First-principles data

| Crystal | Symmetry | Case | Method | Density of states within about 0.4 eV of the Fermi level [states/eV per atom] |
|---|---|---|---|---|
| gamma-TiAl | P4/mmm | Zr substituting for Al, 1 in 16 | LAK | 0.823 |